Computed values

- reaction RuCp2* → Ru(Cp)* + (Cp)* on Al-terminated RuAl(100) precovered with 16.1 H per nm², surface cell area 1.61 nm²: rev-vdW-DF2 (remark: the saddle is mainly another motion than the bond's breaking) r(Ru···C) of the scissile bond in the transition structure 2.27 Å, rigid-slab imaginary frequency at the first-order saddle point, given as a positive number 79 1/cm, net Bader charge of the adsorbate at the transition state -1.30 e, ZPE correction to the forward barrier -0.15 eV